Simulation summary

According to PBE0-D3(BJ), gaseous BiCl2(hmds) (hmds: bis(trimethylsilyl)amido) has an interatomic distance between the central bismuth atom and the chlorine atom of the ligand of 2.455 Å, an interatomic distance between the central bismuth atom and the nitrogen atom of the ligand of 2.106 Å, a q_IAO of the central Bi of 1.17 e and an atoms-in-molecules (AIM) charge of the central Bi atom of 1.57 e.